* CdGe₂O₅ (space group #2): r2SCAN+rVV10 (remark: doubtful) hole mass (harmonic mean over directions) 4.165 m_e
* C3H5NS2 (space group P-1): r²SCAN hole mass (harmonic mean over directions) 1.423 m_e
* CdZn4SeTe4 (space group Cm), +2.4% shear strain between [0001] and [1-100]: r²SCAN hole mass (harmonic mean over directions) 0.306 m_e, energy relative to the unstrained cell 0.993 meV/atom, shear stress 0.460 GPa
* CdAu₂GeS₄ (space group #31): GGA-PBEsol (remark: doubtful) hole mass (harmonic mean over directions) 0.719 m_e